DFT results

orthorhombic Sc₃SbTe₂ [Immm] was studied in r²SCAN+rVV10, where its density equals 5.61 g/cm³, its energy above competing phases equals 43 meV/atom, its cohesive energy equals 4.65 eV/atom and its states at Fermi level equals 0.62 per eV per atom.

V_{Mg}× in orthorhombic SrMg₂Au [Cmcm] was studied in DFT-r2SCAN, where its change of the net moment by a vacancy equals 0.00 μB.

Within DFT-r2SCAN, monoclinic Sc₃FeSi₃ [C2/m] is found to have a formation energy of -0.76 eV per atom.

orthorhombic RbLaSiS₄ [Pnma] was studied in r²SCAN, without spin-orbit coupling, over all directions, where its mean electron effective mass equals 2.11 electron masses.